Calculated properties

formula & space group & theory & remark & energy of mixing from CdZn2S3 and CdMg2S3 in the Cc structure [meV/atom] \\
\hline
CdMgS$_{3}$Zn & Cc & HSE06 & doubtful: it includes the strain energy of another functional's geometry & 2.386 \\
Cd$_{2}$MgS$_{6}$Zn$_{3}$ & P1 & HISS & doubtful: it includes the strain energy of another functional's geometry & 3.872 \\